First-principles data

Within r2SCAN meta-GGA, Mg2ZnF6 (P4_2/mnm, #136) is found to have a magnetic moment per atom of 0.00 Bohr magnetons per atom.
In2O3: In2O3 with 1 N and 2 H added, in charge state −1, structure 8bd904 was studied in our DFT code (PBEsol), where its energy relative to the starting structure equals -2.94 eV.
Within DFT (PBE), a (111)-oriented surface of CsCl-type CoAl (spin-paired calculation) is found to have a γ_surf of 2.58 J/m^2.
the Si–Si(O) dimer terminated by H3C– (left) and –Cl (right) at a strain of −1% was studied in VASP (PBE, initial state), where its 2p core-level shift (CLS) of the left silicon atom equals -0.07 eV and its right-atom Si 2p core level shift equals 0.96 eV.
Within DFT (PBEsol), BaRh2B2 (I4/mmm, #139) is found to have a calculated band-gap energy of 0.00 eV.
Within r2SCAN+rVV10, Li11Ta3O12F2 (P1) is found to have a ρ of 5.59 g cm⁻³, a ΔE vs. competing phases of 20 meV atom⁻¹ and a cohesion energy of 5.61 eV/atom.
Within B3LYP-D3(BJ), GeF(OEt)3, 200 °C is found to have a reaction energy ΔE on oxide of -0.21 eV.
CrMoO6 (Pm, #6) was studied in r2SCAN+U, where its E_form equals -1.66 eV/atom.
InAsO3 (R-3, #148) was studied in vdW-DF3-opt2, where its ρ equals 5.18 g cm⁻³ and its ΔE vs. competing phases equals 275 meV atom⁻¹.
Within DFT (PBE), Al3Sc with 0.8% Ta for Sc is found to have a γ_APB (cross-slip plane) of 339 mJ/m², a relative change in unit-cell parameter caused by the solute of -0.112 % and a site-swap energy of 2.62 eV.
Within VASP (PBEsol with hybrid band edges), CuInSe2, doped with 10^18 cm⁻³ Cd, grown at 950 °C with anion share 0.8 and copper share 1 is found to have a log₁₀ of the hole density in cm⁻³ of 18.14, a log10 of the compensating charge concentration in cm⁻³ of 19.86 and a supersaturation Δμ of -0.831 eV.
Within r2SCAN meta-GGA, BaLaNi2N2 (Pmn21) is found to have a magnetic moment per atom of 0.00 Bohr magnetons per atom.
the Pd3Au/Pd(111) slab strained by −2% and held at 50 °C was studied in our DFT code (PBE), where its normalized first moment of the d-projected DOS equals -1.89 eV, its min. ΔE_ex with the 2nd layer equals 0.43 eV, its energy change upon adsorption of CO equals -1.82 eV and its fractional coverage of CO equals 0.50 ML.
Within DFT (PBE), BaY2Pb2 (I4/mmm, #139) is found to have an E_form of -0.44 eV/atom.
α-SrBr2 was studied in an estimate of Eu²⁺'s light (r2SCAN+U ΔSCF and a learned potential's force constants), where its estimated Eu²⁺ Stokes shift equals 0.12 eV and its est. emission FWHM (Eu²⁺, 300 K) equals 132 meV.
Within vdW-DF-cx, LiTi2S4 (P3m1) is found to have a ρ of 3.23 g cm⁻³, a ΔE vs. competing phases of 23 meV atom⁻¹ and a total density of states (TDOS) at E_F of 0.46 per eV per atom.